DFT results

CLa3Te (space group P21/m) | r2SCAN+rVV10 | magnetic moment per atom: 0.16 μB per atom
Ti3Co2Al (space group P4/mmm) | DFT (r2SCAN) | magnetic moment per atom: 0.47 μB per atom
As4Bi6NaO20 (space group P-1) | DFT (r2SCAN) | magnetic moment per atom: 0.03 μB per atom
Ag4La3Zn4 (space group Immm) | DFT (r2SCAN) | magnetic moment per atom: 0.04 μB per atom